- K4ZnAsP (R3m), Al replacing Zn, 1 in every 4 substituted: PBEsol (remark: doubtful: the moment doesn't fit the electron count, so bands are partly filled on this k-mesh) calculated maximum gap around the Fermi energy 0.521 eV, calculated ε(lowest unoccupied) − ε(highest occupied) 0.000 eV
- CdCl2-type NiI2 (R-3m), two-dimensional crystal, number of layers: 2: PBE+D3(BJ) (remark: not the ground state) nearest-neighbor distance averaged over all atoms 2.713 Å, thickness t measured between outermost atomic centres 9.523 Å, average layer spacing d_avg 6.494 Å
- W2S3Se (Pm), two-dimensional crystal, number of layers: 2: PBE+D3(BJ) cleavage energy 0.59 J m-2
- MoPt2-type VNi2(010) surface, 8.9 Å slab: LDA work function 4.37 eV